Calculated properties

[LDA] CdHg3ZnS5 (R3m), at 1.5 GPa: volume = 22.9 Å³/atom